First-principles data

We ran r²SCAN on Ba₄Hf₂ZrPbO₁₂ (space group I4/mmm, tetragonal) (remark: doubtful: the cell and its end members may not have kept one structure) and found that its excess enthalpy over a mechanical mixture of P4/mmm Ba₂HfPbO₆ and P4/mmm Ba₂HfZrO₆ is -6.889 meV/atom.